First-principles data

Calculations on the reaction SiHCl3(g) + H* → SiHCl2* + HCl(g) (exchange with a surface group; the two bonds swap partners) at a surface Si atom on H:Si(111) surface (in-plane supercell area of 1.15 nm²) with HSE06-D3(BJ)//r2SCAN+rVV10 (remark: not checked against measurements) yield an activation energy from the adsorbed state of 2.14 eV, a TS energy relative to isolated reactants of 1.76 eV, a back-reaction barrier from the surface-bound products of 1.66 eV and an overall ΔE‡ including the desorption step (greatest rise from any state to any that follows it) of 2.14 eV. With HSE06-D3(BJ)//r2SCAN+rVV10 with a ωB97M-V cluster correction, we obtain for the etch step (*O)2SiF2 + HCl(g) + H2O(g) → (*O)SiClF2 + *OH + H2O(g) (HCl breaking the Si-O back bond, with H2O as the proton's relay) on α-quartz SiO2(0001) surface with 9.7 geminal OH groups per nm² (simulation cell of 1.44 nm²) (remark: r2SCAN+rVV10 missed its lab check on barriers; a higher saddle may lie on the way; a lower adsorbed state, with the proton already passed, may exist; the saddle covers only a later part of the step) an activation energy from the adsorbed state of 1.58 eV. With rev-vdW-DF2//r2SCAN+rVV10, we obtain for the etch step (*Si)SiCl3 + *Ge-Cl → *Si-*Ge + SiCl4(g) (SiCl4 leaving, with a neighbour's Cl; once the site has reacted with 2 Cl2) on Si0.5Ge0.5(100)-(2×1) with its dimer atoms each bearing one Cl (surface area of 1.22 nm² per cell) (remark: r2SCAN+rVV10 missed its lab check on barriers; includes the strain of a crowded layer; one random arrangement of the alloy) a forward activation energy of 0.41 eV. With optB88-vdW//r2SCAN+rVV10, we obtain for the reaction MoCl4* + H2 → MoHCl3* + HCl on amorphous HfO2 with 6.7 OH per nm², carrying the product of MoCl5 → MoCl4* + Cl* (1.19 nm² cell) (remark: not checked against measurements; one patch of a glass that a learned potential made) an activation barrier from the adsorbed state of 1.15 eV, an ETS relative to the separated reactants of 1.10 eV, a ΔE_rxn (separated reactants → adsorbed products) of 0.92 eV, a ΔE_rxn (separated reactants → separated products) of 1.42 eV, an overall reaction energy, separated reactants to separated products (annealed surface) of 1.22 eV and a desorption energy of the gaseous by-product of 0.50 eV. Calculations on the reaction SiH2Cl* + H* → SiH2* + HCl(g) (elimination from an adsorbed fragment; the group's Cl leaves with the other site's H) at neighbouring atoms of two dimers in one row (Ge-SiH2Cl and Ge-H) on otherwise H-covered Ge(001)-2×1 (2.56 nm² cell) with HSE06-D3(BJ)//r2SCAN+rVV10 with a ωB97M-V cluster correction (remark: not checked against measurements) yield a ΔE‡ (from the start of the path) of 2.90 eV. Calculations on the reaction N-H* + Ru(cymene)(chd) → N-Ru(chd)(cymene·H)* (Ru(cymene)(chd) = (1,3-cyclohexadiene)(p-cymene)ruthenium) on NH2/NH-terminated amorphous Si3N4 (4.3 NH2/nm², 4.3 NH/nm²) (A = 1.16 nm² per cell) with optB88-vdW//r2SCAN+rVV10 (remark: r2SCAN+rVV10 missed its lab check on barriers; a lower path may exist; crowded by its periodic images; its edge-sharing tetrahedra may be unusually reactive; one patch of a glass that a learned potential made; the saddle may be that of another motion; the slab has a lower form) yield an activation barrier from the adsorbed state of 1.60 eV and an ETS relative to the separated reactants of 0.39 eV. Calculations on the ligand transfer F* + Si(CH3)4 → CH3* + SiF(CH3)3, which hands CH3 to a top Sc atom (originally bonded to 5 F) on ScF3(100) at its fivefold site (surface area of 1.62 nm² per cell) with ωB97M-V//r2SCAN+rVV10 (remark: r2SCAN+rVV10 missed its lab check on barriers) yield an activation energy from the adsorbed state of 1.81 eV, a transition state energy with respect to the separated reactants of 0.98 eV and an energy barrier of the back reaction from the adsorbed products of 0.92 eV. With RPBE//r2SCAN+rVV10, we obtain for the reaction OH* + CF3COOH → O2CCF3* + H2O (surface group's replacement) on hydroxylated rutile-SnO2(110) carrying 4.7 terminal OH nm⁻² and 4.7 bridging OH nm⁻² (A = 1.29 nm² per surface cell) (remark: not checked against measurements; sensitive to the slab's thickness) an activation energy from the adsorbed state of 1.26 eV, an ETS relative to separated reactants of 1.13 eV and a reverse barrier height with respect to the products in their adsorbed state of 0.94 eV. Calculations on the reaction C6H6N* + NH3 → aniline + NH2* at a full inhibitor layer of aniline (bound by aniline → C6H6N* + ½ H2; 2.0 per nm²) on clean W(110) surface (A = 1.48 nm² per cell) with rev-vdW-DF2//r2SCAN+rVV10 (remark: r2SCAN+rVV10 missed its lab check on layers' densities and losses; a higher saddle may lie on the way; the reference surface relaxed to a lower form) yield an activation barrier from the adsorbed state of 0.61 eV and an ETS relative to the separated reactants of -0.08 eV. Calculations on the etch step *ZnF2 + *O + HF(g) + H2O(g) → *ZnF2-F + *O-H + H2O(g) (HF splitting its H-F bond over ZnF2 and O, with H2O as the proton's relay) on fluorinated wurtzite ZnO(0001), with 5.6 bridging F per nm² (surface area of 1.08 nm² per cell) with r2SCAN+rVV10 (remark: not checked against measurements; a higher saddle may lie on the way; the barrier may be largely the molecule's release from another site; the polar slab has an unscreened field) yield an activation energy from the adsorbed state of 1.19 eV and a transition state energy with respect to the separated reactants of -0.99 eV. With ωB97M-V//r2SCAN+rVV10, we obtain for the reaction Ru(EtCp)* + H2 → RuH(EtCp)* + H* (with that H on an atom that held the fragment) on amorphous Al2O3 slab with a surface OH density of 7.2 nm⁻² after a single ligand exchange between Ru(EtCp)2 and O-H* giving O-Ru(EtCp)* and HEtCp (A = 1.11 nm² per cell) (remark: not checked against measurements; one patch of a glass that a learned potential made; the adsorbed molecule has a nearly broken bond; the slab has a lower form) an activation barrier from the adsorbed state of 1.03 eV.